formula, space group, system, functional, remark, "direct NMP electron capture cross section, 300 K, charge state +3 [cm²]"
monoclinic HfO2, P21/c, "C on O's site next to interstitial H, on the O site with 3 Hf neighbours at a mean 2.08 Å, net spin 0 μB at charge +3 and 1 μB at charge +2, in a metastable form at charge +2", r2SCAN + one-dimensional multiphonon theory with HSE06 coupling, "it has rearranged away from the named sites; one charge is never the lowest (negative U); from an extrapolated curve; near or past the s-wave limit, so it only shows fast capture; such values missed their lab check badly, and real capture can be far faster", 3.6e-13